Computed values

single In adatom on a freestanding 1T-PtS2 monolayer by HSE06 (remark: such sites, shapes and spins missed their lab check) => height of the In atom above the sheet's outer atomic plane (charge 0) 2.29 Å, Bader charge of the In atom (charge 0) 0.70 e, net spin moment (charge -1) 0.0 μB, distance from the In atom to its nearest neighbour, S (charge -1) 2.72 Å, height of the In atom above the sheet's outer atomic plane (charge -1) 2.27 Å, Bader charge of the In atom (charge -1) 0.60 e